Simulation summary

- HfZr2Ti2N5 (Immm): PBE (remark: doubtful: it includes the strain energy of another functional's geometry) formation energy -1.90 eV/atom
- Fe3Co2Pd (P4/mmm): optB88-vdW (remark: doubtful: it includes the strain energy of another functional's geometry) formation energy -0.01 eV/atom